We ran r²SCAN on Ti₂BN (Cmcm, #63) and found that its incompressibility is 241 GPa.
When stannite Cu₂ZnSiTe₄ is calculated with Boltzmann equation in r2SCAN, the ratio of maximum to minimum directional lattice thermal conductivity at 300 K from the Boltzmann transport equation with the r2SCAN functional is 1.26, the lowest directional κ_L at 300 K (r2SCAN, phonon BTE) is 7.30 W/mK, the r2SCAN average phonon linewidth-to-frequency ratio at 300 K is 1.0 % and the orientation-averaged phonon thermal conductivity at 300 K from r²SCAN Boltzmann transport calculations is 8.56 W/mK.
When Ca₂PdGa₃ (Cm, #8) is calculated with r²SCAN, the crystal density is 5.30 g/cm³, the E_compound − E_competing phases is -7 meV per atom, the cohesive energy per atom is 3.49 eV/atom and the DOS(E_F) is 0.32 per eV per atom.
When Zr2Ge (I4/mcm) is calculated with PBEsol, the net magnetic moment μ is 0.00 μB per atom.